DFT results

PBEsol predicts that the band of the symmetric C-H stretch of CH3 bonded to O (3 modes per cell) at the reacting site after the step O-H* + Si(nPr)(OMe)3 → O-Si(OMe)3* + C3H8 on amorphous SiO2 with 4.1 OH per nm² (1.5 nm² cell) (remark: one small patch, and a learned potential made the glass; the product may have lower forms) has a mean length of the stretching bonds of 1.104 Å.

r²SCAN+rVV10 gives the band of the symmetric Si-N stretch of NH bonded to two Si (mixed with the motion of the slab's own bonds; bend of SiH bonded to two Cl and N; one mode per cell) at the reacting site after the step N-H* + SiHCl3 → N-SiHCl2* + HCl on β-Si3N4(0001) functionalized with NH2 at 6.0/nm² and NH at 6.0/nm² (supercell cross-section 1.5 nm²) (remark: the product may have lower forms) a mean length of the stretching bonds of 1.723 Å and a Cartesian force constant between the bond's two atoms (along the bond) of 19.0 eV/Å².